DFT results

At the r²SCAN level, Zr₂GaSi (Amm2) shows a plasma frequency ω_p of 3.74 eV, a √⟨v_F²⟩ of 4.91 ×10⁵ m/s, a figure of merit ρ_0λ of 17.8 ×10⁻¹⁶ Ω m², a minimum plasma energy ħω_p of 2.87 eV, a largest principal value of ω_p of 4.89 eV and a resistivity–mean free path product along the best axis of 10.4 ×10⁻¹⁶ Ω m².